Crystal	System	Method	Remark	E_coads of both molecules prior to reaction, negative for binding [eV]	Energy of the separated products relative to the separated reactants [eV]	Reaction energy ΔE at the best site sampled, with reactants and products at infinite separation [eV]	Relative energy of the adsorbed product state before desorption (separated reactants = 0) [eV]	ΔE_des (gaseous product) [eV]
α-cristobalite SiO2(101) with 4.9 single silanols per nm²	reaction O-SiCl3* + H2O + pyridine → O-SiCl2(OH)* + pyridine·HCl (co-reactant's ligand exchange; following O-H* + SiCl4 → O-SiCl3* + HCl; the grafted Si is bonded to one O of the surface), 1.63 nm² cell	rev-vdW-DF2//r²SCAN+rVV10	not checked against measurements	-1.68	-0.68	-0.92	-2.09	1.41